[r²SCAN+rVV10] bare TiC(100) surface, etch step SF6(g) → 2 F (each on 1 Ti) + SF4 (on 1 Ti), where the SF4 is held only through its F, with no bond from its S to the surface (SF6 breaking its S-F bond), surface unit cell of 1.21 nm²: Bader charge of the reacting Ti at the TS = 1.83 e, Bader charge of the reacting S at the TS = 3.46 e, Bader charge of the reacting F at the TS = -0.62 e